DFT results

When the (010) ordered Cd0.4Hg0.6S0.6Se0.4 surface (Imm2) (4.2-Å-thick slab) is calculated with r²SCAN, the γ_surf is 0.23 J/m2.
We ran PBEsol on the (11-20) MgHgBeS3 surface (P3m1) (7.7-Å-thick slab) and found that its γ_surf is 0.26 J/m2.
We ran BEEF-vdW on the (100) Ag2CuSnSe4 surface (I-42m) (8.5-Å-thick slab) (remark: doubtful: it includes the strain energy of another functional's geometry) and found that its γ_surf is 0.45 J/m2.
When the (010) MgTi5N6 surface (C2/m) (13.4-Å-thick slab) is calculated with HSE06 (remark: doubtful: it includes the strain energy of another functional's geometry), the γ_surf is 3.31 J/m2.
We ran PBEsol on the (110) chalcopyrite AgInSe2 surface (8.6-Å-thick slab) and found that its γ_surf is 0.33 J/m2.
We ran HSE06 on the (100) LaPdGe2Si surface (I4mm) (8.9-Å-thick slab) (remark: doubtful: it includes the strain energy of another functional's geometry) and found that its γ_surf is 0.87 J/m2.
When the (110) surface of RhPt4 (I4/m) (4.4 Å film) is calculated with SOGGA (remark: doubtful: it includes the strain energy of another functional's geometry), the γ_surf is 2.72 J/m2.
We ran r²SCAN+SOC on the (100) SrSnS2F surface (P4/nmm) (7.8-Å-thick slab) and found that its γ_surf is 0.43 J/m2.
We ran HSE06 on the (0001) MnFe3 surface (P63/mmc) (5.8-Å-thick slab) (remark: doubtful: it includes the strain energy of another functional's geometry) and found that its γ_surf is 1.92 J/m2.
When the (10-10) ScAu5 surface (P-62m) (13.0-Å-thick slab) is calculated with WC (remark: doubtful: it includes the strain energy of another functional's geometry), the γ_surf is 1.50 J/m2.
We ran r²SCAN on the (110) surface of Ti2NbPd (P4/mmm) (11.2 Å film) and found that its γ_surf is 2.12 J/m2.
We ran HSE06 on the (100) Pd2Au8Ag surface (C2/m) (14.0-Å-thick slab) (remark: doubtful: it includes the strain energy of another functional's geometry) and found that its γ_surf is 1.26 J/m2.
When the (11-20) LiMnIrO6 surface (P312) (7.5-Å-thick slab) is calculated with PBEsol, the γ_surf is 0.52 J/m2.
We ran BEEF-vdW on the (11-20) DyCd2 surface (P6/mmm) (4.9-Å-thick slab) (remark: doubtful: it includes the strain energy of another functional's geometry) and found that its γ_surf is 0.76 J/m2.
When the (11-20) YAgS2 surface (P3m1) (8.0-Å-thick slab) is calculated with PBEsol, the γ_surf is 0.64 J/m2.
When the (001) surface of Al5S8 (F-43m) (4.9 Å film) is calculated with r²SCAN+D3(BJ)-ATM, the γ_surf is 0.28 J/m2.